DFT results

We ran PET-OMat-S (machine-learned potential) on monoclinic InAg2Sb (space group P2_1/m, monoclinic) and found that its lowest ω_opt(Γ) (< 0 if imaginary) is 30.42 cm^-1.
When tetragonal La2CrAlO6 (space group P4/mmm, tetragonal) is calculated with PBEsol (remark: not the ground state), the lowest ω_opt(Γ) (< 0 if imaginary) is -117.9 cm^-1.